TiGe₂(010) with a Bi₃Se₄(0001) overlayer
functional: r2SCAN+rVV10
work of separation (WoS): 0.99 J m⁻²
minimum atom–atom distance between film and substrate: 2.65 Å
ΔΦ (Bi₃Se₄ relative to TiGe₂): 0.10 eV

BAs(001) with a La overlayer
functional: r²SCAN
specific interface energy γi: -2.41 J m⁻²

Ag(111) with a La₂Hf₂O₇(110) overlayer
functional: r2SCAN+rVV10
remark: this method missed its lab check
out-of-plane static permittivity of the film's bulk crystal: 24.9
bulk high-frequency dielectric constant of the film material along the film normal: 4.33

WC(10-11) with an YScO₃(001) overlayer
functional: r2SCAN+rVV10
remark: this method missed its lab check
out-of-plane static dielectric constant of the film: 23.9

TiSe₂ contact to monolayer GaTe
functional: r2SCAN+rVV10
work per unit area to rigidly separate the interface: 0.237 J m⁻²
interfacial spacing: 3.563 Å
contact work function: 5.524 eV
vacuum level (VL) shift due to the added sheet: -0.334 eV

bilayer CdI₂ (space group 166)
functional: r2SCAN+rVV10
remark: this method failed a lab check: normal stiffness
interfacial normal stiffness: 32.9 GPa/nm

SnO₂(100)/AlF₃(01-12)
functional: r2SCAN+rVV10 with HSE06 band edges
VBM of SnO₂ relative to AlF₃: 2.14 eV
CBM of SnO₂ relative to AlF₃: -5.75 eV

BaₓPb₁₋ₓTiO₃ (x = 0.5)–Sr₀.₅Pb₀.₅Sn₀.₂₅Ti₀.₇₅O₃ heterointerface, coherently strained to (001)-oriented Sr₀.₅Pb₀.₅Sn₀.₂₅Ti₀.₇₅O₃
functional: a dielectric-dependent hybrid with spin–orbit coupling
VBM of Ba₀.₅Pb₀.₅TiO₃ relative to Sr₀.₅Pb₀.₅Sn₀.₂₅Ti₀.₇₅O₃: 0.077 eV
calculated Eg(Ba₀.₅Pb₀.₅TiO₃): 2.541 eV
calculated Eg(Sr₀.₅Pb₀.₅Sn₀.₂₅Ti₀.₇₅O₃): 2.756 eV

Ba₃P₂O₈(0001)/InGaO₃(0001)
functional: r2SCAN+rVV10 with HSE06 band edges
VBM of Ba₃P₂O₈ relative to InGaO₃: 2.82 eV
CBM of Ba₃P₂O₈ relative to InGaO₃: 6.58 eV

Al₂O₃/crystalline Ir₃Hf interface, with 2 O/nm² at the interface
functional: r2SCAN with HSE06 band edges
remark: a learned potential made the glass; doubtful
p-type Schottky barrier: 3.502 eV

Fm-3m ZrN(100) on Fm-3m Rb2SnCl6(100)
functional: r2SCAN+rVV10
remark: this method failed a lab check: work of separation
work of separation (WoS): 0.40 J m⁻²

B₀.₆Dy₀.₄O₀.₉₁N₀.₃₉ on top of 4H-SiC
functional: dielectric-dependent PBE0
remark: a learned potential made the glass; 4f levels left out
calculated dielectric film band gap (Eg): 5.901 eV